First-principles data

Calculations on a single Ta-for-Si substitution in the top atomic layer of the Si-terminated (112) facet of tetragonal-phase MoSi2 with rev-vdW-DF2 (remark: this method missed its lab check on pure metals) yield an E_sub (Ta replacing Si, solid Ta and Si as references) of 1.44 eV and an impurity segregation energy, E(this site) − E(same site type 4.4 Å deep) of -0.13 eV.
Calculations on substitutional B on one Si site 3.1 Å below the Si-terminated C54-TiSi2(111) surface (off-site relaxation of B, indices for a cell with a < b < c) with BEEF-vdW on rescaled rev-vdW-DF2 geometries (remark: the same calculation in rev-vdW-DF2 missed its lab check on pure metals; the clean surface is partly reconstructed) yield a formation energy of substitutional B at the Si site relative to BH3(g) − 3/2 H2(g) and Si(s) of 0.63 eV and an impurity segregation energy, E(this site) − E(same site type 4.4 Å deep) of 0.12 eV.
With RPBE on rescaled rev-vdW-DF2 geometries, we obtain for a single Hf_Rh defect on a site 0.7 Å under the stepped (211) surface of Rh (remark: the same calculation in rev-vdW-DF2 missed its lab check on pure metals) an E_sub (Hf replacing Rh, solid Hf and Rh as references) of -2.67 eV and an impurity segregation energy, E(this site) − E(same site type 4.5 Å deep) of -0.47 eV.